Computed values

Formula & Symmetry & System & Theory & Remark & Total magnetization of the cell [μB] & Maximum local spin moment [μB] \\
\hline
InGa2AlO6 & R3 & Pb substituting for Al, 1 in 4 & PBEsol & - & 0.925 & 0.228 \\
ordered Ta$_{0.5}$Nb$_{0.5}$As$_{0.5}$P$_{0.5}$ & Cm, #8 & neutral As$_\text{Nb}$ (next to 2 As and 4 P), 36-atom supercell & PBEsol & doubtful: the moment doesn't fit the electron count, so bands are partly filled on this k-mesh & 0.538 & 0.082 \\
ordered AlP$_{0.5}$As$_{0.5}$ & R3m, #160 & neutral V$_\text{Al}$ (next to 1 As and 3 P), -1% biaxial strain in the (0001) plane (cubic {111}), 28-atom supercell & rSCAN & doubtful: the moment doesn't fit the electron count, so bands are partly filled on this k-mesh & 2.513 & 0.185 \\
ordered Ge$_{2.5}$Si$_{0.5}$N$_{4}$ & I-4, #82 & Al$_\text{Ge}$ (site 1 of 2), 1 out of 10 & PBEsol & doubtful: the moment doesn't fit the electron count, so bands are partly filled on this k-mesh & 0.706 & 0.068 \\
ordered W$_{0.5}$Mo$_{0.5}$S$_{1.75}$Te$_{0.25}$ & P3m1, #156 & neutral V$_\text{Mo}$ (next to 3 S and 3 Te), 36-atom supercell & r2SCAN+D3(BJ) & doubtful & 0.320 & 0.100 \\
Y$_{2}$Ge$_{2}$O$_{7}$ & C2/m, #12 & Ca$_\text{Y}$, 1 out of 6 & SCAN & - & 1 & 0.234 \\
NiFeSb & R3m, #160 & Ag$_\text{Ni}$, 1 out of 8 & r2SCAN+rVV10 & doubtful & 0.111 & 3.297 \\
Al$_{3}$PAs$_{2}$ & P3m1, #156 & Ge$_\text{P}$, biaxial ε$_{∥}$ = +1.2% in (0001) ({111} in cubic indices), 1/4 substitution & PBE0 & doubtful & 0.500 & 0.113 \\
ordered Hf$_{0.5}$Zr$_{0.5}$SiO$_{4}$ & I-4, #82 & P$_\text{O}$ (site 1 of 2), 1 out of 16 & PBE & - & 1 & 0.268 \\
ordered Ge$_{1.5}$Si$_{1.5}$N$_{4}$ & Pm, #6 & Ga$_\text{Ge}$ (site 2 of 3), 1 out of 6 & LDA & doubtful & 0.000 & 0.000 \\
Zn3S2Se & P3m1 & In substituting for Zn (site 6 of 6), 1 in 18 & r2SCAN & doubtful: the moment doesn't fit the electron count, so bands are partly filled on this k-mesh & 0.876 & 0.219 \\
Cd2AsI & R3m & neutral Cd vacancy (4-fold site), 28-atom cell & B3LYP & - & 2 & 0.236 \\
Ba$_{5}$SrO$_{6}$ & C2/m, #12 & neutral V$_\text{Ba}$ (site 1 of 3), 24-atom supercell & PBE & - & 2 & 0.244 \\
H$_{12}$CrN$_{4}$Cl$_{2}$I & C2/m, #12 & neutral I$_\text{Cl}$, 40-atom supercell & r2SCAN & - & 6 & 2.954 \\
ordered Sn$_{1.5}$Ge$_{0.5}$SiN$_{4}$ & Imm2, #44 & neutral V$_\text{Sn}$ (6-fold site), 28-atom supercell & PBEsol & doubtful: the moment doesn't fit the electron count, so bands are partly filled on this k-mesh & 3.016 & 0.390 \\
CaF$_{2}$ & Fm-3m, #225 & neutral F$_\text{i}$, 24-atom supercell & LDA & - & 1 & 0.349 \\